Calculated properties

According to TASK, In2CS [I-42d] (+4.5% uniaxial strain along [110]) has an onset of strong absorption (10 per μm) of 2.972 eV, a reflectance at 589 nm of 22.60 %, a refractive index at 589 nm of 2.793, an extinction coefficient at 589 nm of 0.214, a refractive index at 193 nm of 2.190 and an extinction coefficient at 193 nm of 2.025.

According to TPSS, Be2Si2BiAs3 [C2] has an onset of strong absorption (10 per μm) of 1.952 eV, a reflectance at 589 nm of 42.98 %, a refractive index at 589 nm of 4.676, an extinction coefficient at 589 nm of 0.765, a refractive index at 193 nm of 1.271 and an extinction coefficient at 193 nm of 2.642.

At the LDA level, beta-SnS [Cmcm] (+1.6% uniaxial strain along [010], other dimensions held) shows an onset of strong absorption (10 per μm) of 1.310 eV, a reflectance at 589 nm of 55.45 %, a refractive index at 589 nm of 5.320, an extinction coefficient at 589 nm of 2.797, a refractive index at 193 nm of 1.042 and an extinction coefficient at 193 nm of 2.023. Experiment gives unstrained SnS (orthorhombic) a refractive index of 3.6 (single crystal, infrared, extrapolated to zero wavelength, excluding lattice and free-carrier parts, infrared reflection).

According to mBEEF, GeCl3 [R-3] (pressurized to 4 GPa) has an onset of strong absorption (10 per μm) of 4.219 eV, a reflectance at 589 nm of 10.16 %, a refractive index at 589 nm of 1.936, an extinction coefficient at 589 nm of 0.000, a refractive index at 193 nm of 2.212 and an extinction coefficient at 193 nm of 0.977.

According to TASK, beta-PbO has an onset of strong absorption (10 per μm) of 3.926 eV, a reflectance at 589 nm of 16.05 %, a refractive index at 589 nm of 2.337, an extinction coefficient at 589 nm of 0.000, a refractive index at 193 nm of 1.991 and an extinction coefficient at 193 nm of 1.443. In the lab, it shows a refractive index of 2.61 (massicot, at 589 nm).

At the evGW@r²SCAN level, BiHg2SbO6 [R-3] shows an onset of strong absorption (10 per μm) of 3.316 eV, a reflectance at 589 nm of 17.07 %, a refractive index at 589 nm of 2.408, an extinction coefficient at 589 nm of 0.000, a refractive index at 193 nm of 2.182 and an extinction coefficient at 193 nm of 1.083.

At the DSH level, SnPbO3 [R3c] shows an onset of strong absorption (10 per μm) of 4.718 eV, a reflectance at 589 nm of 15.08 %, a refractive index at 589 nm of 2.270, an extinction coefficient at 589 nm of 0.000, a refractive index at 193 nm of 2.825 and an extinction coefficient at 193 nm of 0.615.

At the PBEsol level, SrGe3Te4 [Pm] (at the lattice parameters of BaGe3Te4) shows an onset of strong absorption (10 per μm) of 0.940 eV, a reflectance at 589 nm of 55.62 %, a refractive index at 589 nm of 4.138, an extinction coefficient at 589 nm of 3.300, a refractive index at 193 nm of 1.135 and an extinction coefficient at 193 nm of 1.919.

At the r²SCAN+rVV10 level, 4H-SnS2 shows an onset of strong absorption (10 per μm) of 2.708 eV, a reflectance at 589 nm of 25.90 %, a refractive index at 589 nm of 3.072, an extinction coefficient at 589 nm of 0.030, a refractive index at 193 nm of 2.428 and an extinction coefficient at 193 nm of 2.353. In experiments on SnS2 (CdI2 type, P-3m1), the refractive index is 2.72 (single crystal, at 2100 nm, in the basal plane, 300 K, reflectivity).

At the PBEsol level, Au2HgSiSSe3 [Cm] (remark: doubtful: it relaxed to a cell whose proportions differ from the given one's by over 8%) shows an onset of strong absorption (10 per μm) of 1.602 eV, a reflectance at 589 nm of 41.18 %, a refractive index at 589 nm of 4.086, an extinction coefficient at 589 nm of 1.385, a refractive index at 193 nm of 1.803 and an extinction coefficient at 193 nm of 1.714.

According to PBEsol, Pb2ZrCaO6 [F-43m] has an onset of strong absorption (10 per μm) of 3.474 eV, a reflectance at 589 nm of 20.28 %, a refractive index at 589 nm of 2.639, an extinction coefficient at 589 nm of 0.000, a refractive index at 193 nm of 2.111 and an extinction coefficient at 193 nm of 1.667.

At the PBEsol level, Ba2TiGeO6 [P4/mmm] (on the lattice of Ba2ZrGeO6) shows an onset of strong absorption (10 per μm) of 2.669 eV, a reflectance at 589 nm of 23.28 %, a refractive index at 589 nm of 2.864, an extinction coefficient at 589 nm of 0.031, a refractive index at 193 nm of 2.401 and an extinction coefficient at 193 nm of 0.878.